When randomly placed Pt atoms on Ni sites in NiSi2 (space group Fm-3m, No. 225) (12.1 defects per 100 lattice sites, i.e. 36% of the Ni sublattice) is calculated with DFT (PBEsol), the shortest distance from Pt to the nearest Pt is 3.86 Å, the shortest distance from Pt to the nearest Ni is 3.80 Å, the shortest distance from Pt to the nearest Si is 2.43 Å, the shortest distance from Ni to the nearest Ni is 3.74 Å, the shortest distance from Ni to the nearest Si is 2.31 Å and the shortest distance from Si to the nearest Si is 2.49 Å. We ran LAK on r2SCAN geometries on a Ga atom (bonded to 4 O at 1.81 to 1.92 Å) in Ga2O3 in the amorphous phase (melt-quench model no. 5, without defects) (remark: such values missed their lab check; a learned potential made the glass; the sign means little, as η is near 1) and found that its quadrupole coupling C_Q of ⁷¹Ga is 21.2 MHz. When the gas-phase reaction Mo(MeCp)(CO)(NO) + Si(OH)(CH3)(OSiH3)2 → MoH(OSi(CH3)(OSiH3)2)(MeCp)(CO)(NO) (second reactant: a molecular model of a silanol beside a methyl; surface modeled: a low-k organosilicate) is calculated with ωB97X-D3(BJ), the activation entropy at 298 K and 1 bar (from separated reactants, singlet path) is -220.9 J/(mol K) and the zero-point contribution to the activation enthalpy (from separated reactants, singlet path) is -5.3 kJ/mol. We ran harmonic transition-state theory on r2SCAN+rVV10//rev-vdW-DF2 on the elementary step NH2NH* + * → NH2N* + H* on Ir(100) (remark: the same calculation in rev-vdW-DF2 missed its lab check on barriers) and found that its log10 of the forward rate constant in s⁻¹ (200 °C) is 3.5, its log10 of the forward rate constant in s⁻¹ (300 °C) is 5.4, its log10 of the forward rate constant in s⁻¹ (400 °C) is 6.8 and its log10 of the backward rate constant in s⁻¹ (300 °C, per site at unit coverages) is 1.7. When the ligand transfer F* + SiBr(CH3)3 → Br* + SiF(CH3)3, which hands Br to a top Li atom (originally bonded to 5 F) on LiF(100) (1.18 nm^2 surface supercell) is calculated with r2SCAN+rVV10 (remark: the product has a lower form), the length of the new Br-Li bond in the product is 2.47 Å. When the reaction of adsorbed NH3 with adsorbed Cl to give adsorbed NH2 and adsorbed HCl on Mo(321) pre-covered with 7.2 Cl atoms per nm² (cell cross-section 1.11 nm^2) is calculated with rev-vdW-DF2 (remark: not checked against measurements), the reaction energy (each species adsorbed separately) is 1.34 eV. When an O atom (bonded to 1 In and 2 Zn; 3.13 Å from the defect) at interstitial H (charge +1; as a hydroxyl; nearest metals In at 2.5 Å, Zn at 2.6 Å, In at 2.6 Å, Zn at 2.7 Å and Zn at 2.8 Å) in a-InGaZnO (In:Ga:Zn = 2:1:3) is calculated with HSE06 on r2SCAN geometries (remark: such values missed their lab check; a learned potential made the glass), the quadrupole coupling C_Q of ¹⁷O is 4.19 MHz. When oxygen vacancy near the interface of silicon (001) with HfO2 (1.1 Å into the amorphous HfO2 from interface 1, the upper (001) face of Si against HfO2, total charge +2, reaction: H in the O vacancy + H on a nearby anion → the vacancy + H2) is calculated with HSE06 + transition-state theory with a kT/h prefactor (remark: one path at one site in one model; not checked against measurements), the log10 of the zero-point-corrected forward rate per second (at 125 °C) is -22.1 and the log10 of the zero-point-corrected forward rate per second (at 400 °C) is -7.5. When the initially bare anatase TiO2(001) surface at an adsorbed HF coverage of 0.8 nm⁻² (1.28 nm^2 surface supercell) is calculated with r2SCAN+rVV10 (remark: a rebuilt layer, which a real surface needn't reach; the starting surface has a lower form), the mean Bader charge (added H bonded to 1 O) is 0.61 e and the mean H-O bond length (added H bonded to 1 O) is 0.967 Å. When a defect pair of a Ba atom occupying a Hf lattice site and interstitial Cu in monoclinic HfO2 (space group P21/c, No. 14) (charge 0, spin 1/2, about C1 symmetry, nucleus: Cu with 4 O at 1.90 to 1.93 Å and 2 Hf at 2.55 to 2.56 Å, part of the defect and with the most spin) is calculated with DD-PBE0 on HSE06 geometries (remark: not checked against measurements), the quadrupole coupling eQVzz/h of ⁶³Cu is 14.5 MHz. We ran r2SCAN meta-GGA on Σ3 (111)[1-10] symmetric tilt grain-boundary diffusion of the substitutional Cu–vacancy pair, vacancy on Ni sites, in CsCl-type NiAl (remark: not checked against measurements) and found that its segregation energy from the same defect in bulk NiAl (negative if bound) is -0.42 eV. We ran HSE06 hybrid DFT on S on O's site next to Sn on Si's site in alpha-quartz SiO2 (space group P3221) (net spin 1 μB at charge +3 and 0 μB at charge +2, in a metastable form at charge +3) (remark: it has rearranged away from the named sites; one charge is never the lowest (negative U); an unsure charge correction; such barriers missed their lab check, and real ones can be far lower) and found that its classical capture barrier from the configuration-coordinate curves (hole capture at charge +2) is 0.23 eV and its Marcus capture barrier (hole capture at charge +2) is 0.23 eV. When rutile GeO2 (P42/mnm) with Mo/(Mo+Ge) = 2.08% (7.5×10²⁰ cm⁻³) (neutral dopants in a periodic supercell, undoped r2SCAN lattice parameters, without SOC) is calculated with TASK on r2SCAN geometries (remark: not checked against measurements), the share of the conduction band edge on Mo is 0.3 % and the spin splitting of the conduction band edge (minority minus majority) is 0.012 eV. We ran r2SCAN+rVV10 on the ligand transfer F* + Hacac → acac* + HF, which hands acac to a top In atom (originally bonded to 3 O and 3 F) on fluorinated bixbyite In2O3(111) with 3.4 F/nm² (1.78 nm^2 surface supercell) (remark: not checked against measurements; the reagent may bind far more strongly at the surface's O) and found that its adsorption energy before reaction (negative if bound) is -0.97 eV. We ran RPBE ΔSCF on r2SCAN+rVV10 geometries on a Cl atom (bonded to 3 W of the surface; one of 2 alike) of the adsorbed product of the step WCl4* → WCl3* + Cl* (earlier: WCl5 dissociates at its bond to Cl) on clean W(110) (at a coverage of 0.88/nm²) (remark: its lab check passed, but had no case like this; the product may have lower forms) and found that its core-level Cl 2p3/2 binding energy (from the Fermi level, calibrated to one measured line) is 199.62 eV. We ran LAK on r2SCAN geometries on a Zn atom (bonded to 4 O; 3.73 Å from the defect) (the higher in coupling of 2 such) at an O vacancy (charge 0; the missing O was bonded to 1 In, 1 Ga and 2 Zn; nearest metals Zn at 1.6 Å, Zn at 1.7 Å, In at 2.2 Å, Ga at 2.4 Å and Zn at 2.8 Å) in a-InGaZnO (In:Ga:Zn = 1:3:6) (remark: such values missed their lab check; a learned potential made the glass) and found that its quadrupole coupling C_Q of ⁶⁷Zn is 21.5 MHz. When the Zr-doped Σ27(115)[1-10] STGB in fcc Cu (Cu substitutional site, 1.0 Å off the boundary plane, 1 solute/1.00 nm²) is calculated with r2SCAN meta-GGA (remark: this method missed its lab check), the segregation energy from a substitutional site in bulk Cu (negative if bound) is -0.61 eV. When the gas-phase formation of ReF5I and AlFI2 from ReF6 and AlI3 via ligand exchange is calculated with ωB97M-V//ωB97X-D3(BJ), the Eckart tunneling factor at the highest transition state (100 °C) is 1, the Eckart tunneling factor at the highest transition state (200 °C) is 1, the Eckart tunneling factor at the highest transition state (300 °C) is 1 and the Eckart tunneling factor at the highest transition state (400 °C) is 1. When gaseous BMe2(StBu) (name: (tert-butanethiolato)dimethylborane) is calculated with G0W0@ωB97X-D3(BJ)//ωB97X-D3(BJ) (remark: not checked against measurements), the binding energy of occupied level 14 (counted from the highest, with levels of like energy grouped) is 21.9 eV, the binding energy of occupied level 15 (counted from the highest, with levels of like energy grouped) is 22.2 eV, the binding energy of occupied level 16 (counted from the highest, with levels of like energy grouped) is 22.5 eV, the binding energy of occupied level 17 (counted from the highest, with levels of like energy grouped) is 23.0 eV and the binding energy of occupied level 18 (counted from the highest, with levels of like energy grouped) is 25.9 eV. When wurtzite Zn0.67Mg0.33O with Si on 4.17% of the cation sites and compensating vacancies on 4.17% of the cation sites (stress-free, one quasi-random Zn28Mg16Si2O48 cell, single domain) is calculated with DFT (PBEsol) (remark: not checked against measurements), the elastic constant C11 is 176 GPa, the elastic constant C12 is 100 GPa, the elastic constant C13 is 85 GPa, the elastic constant C33 is 156 GPa and the elastic constant C44 is 39 GPa. We ran HSE06 on r2SCAN geometries on the recoil ejection of H from the surface of 4H-polytype SiC(0001) with a full layer of H, one on each top Si atom (0.98 nm² slab at 0 K, outermost H launched along the outward normal, 1 bond to substrate Si) (remark: not checked against measurements) and found that its frozen-atom removal energy (to take neutral H far away with every atom frozen) is 3.90 eV. We ran rev-vdW-DF2 on an ordered monolayer of the phosphonic acid C11H25O4P (R-PO(OH)2 → RPO3H* + H*, R = 11-hydroxyundecyl, H* on a surface anion) on bare w-ZnO(10-10) (packing density 2.39 molecules/nm², 2 per supercell) (remark: this kind of calculation missed its lab check; protons moved, so the layer isn't quite the equation's product) and found that its monolayer thickness (from the uncoated surface's top atom to the molecules', not counting H) is 10.1 Å. We ran r2SCAN meta-GGA on a Ga atom (bonded to 5 O; to 4 O without the defect; 3.00 Å from the defect) at an O vacancy holding two H (charge 0; as two H on metals; the missing O was bonded to 2 Ga and 1 Zn; nearest metals Ga at 1.7 Å, Zn at 1.8 Å, Ga at 2.1 Å, Ga at 3.0 Å and Ga at 3.3 Å) in amorphous Ga-Zn mixed oxide with a molar Ga-to-Zn ratio of 2:1 (remark: not checked against measurements; a learned potential made the glass; with the core hole its sign may differ) and found that its initial-state Ga 1s binding-energy shift (relative to its element's mean in the defect-free film) is -0.35 eV and its initial-state Ga 1s binding-energy shift (relative to the same atom without the defect) is -0.25 eV. When wurtzite CdS (P63mc) with an In-for-Cd substitution level of 1.39%, 2.8×10²⁰ per cm³ (periodic dopant array, charge state q = 0, cell fixed to the undoped r2SCAN+rVV10 lattice, no SOC) is calculated with r2SCAN meta-GGA (remark: not checked against measurements), the Fermi level above the conduction band edge (undoped host with as many electrons in jellium) is 0.680 eV.